Computed values

a-InGaZnO4 (cooling rate 3 K/ps), O atom (bonded to 2 In and 2 Zn at 2.00 to 2.25 Å), quenched structure 4, no defects by r2SCAN meta-GGA (remark: such values missed their lab check; a learned potential made the glass) → ¹⁷O quadrupolar coupling constant C_Q 1.85 MHz, η_Q 0.70